B-O5Ta2 (space group C2/c) was studied in HSE, where its formation enthalpy equals -2.93 eV/atom. As measured, O5Ta2 (phase not stated) has a formation enthalpy of -2090.9 kJ/mol (298 K). rhombohedral AsInTeZn (space group R3m) was studied in HSE, where its calculated E_gap equals 0.94 eV. Within HSE, cubic MnPt (space group Pm-3m) (remark: not the ground state) is found to have a magnetic moment per atom of 2.45 μB per atom. Pb2AlTaO6 (space group Fm-3m) (-3% biaxial strain in the (001) plane) was studied in GGA-PBEsol, where its volume per atom equals 11.6 Å³ per atom.